DFT results

Formula	Method	Remark	Result
the reaction CCHCHCHC* → CHCHC* + CHC* on Rh(211)	optB88-vdW//rev-vdW-DF2	the same calculation in rev-vdW-DF2 missed its lab check	forward activation barrier from the adsorbed reactant 1.24 eV
gas-phase dissociation IrMe(CO)2⁻ → IrMe(CO)⁻ + CO	ωB97M-V//ωB97X-D3(BJ)	not checked against measurements	energy of dissociation at 0 K 1.30 eV